Calculated properties

sulfur substituting for aluminum at the coincidence interface of NiAl(110) with N-terminated wurtzite-type AlN(000-1), lowest-energy site, one solute atom per 0.93 nm², 8:11 surface unit cell match, twist angle 12.4°, AlN strain 3.7% and -2.7% | r2SCAN meta-GGA (remark: an idealized interface, with no sites tried inside the AlN) | solute-to-nearest-Ni distance for the S solute: 2.15 Å | solute-to-nearest-Al distance for the S solute: 2.48 Å | S solute charge from Bader analysis: -1.04 e | site volume of the S solute from Voronoi tessellation: 12.0 Å3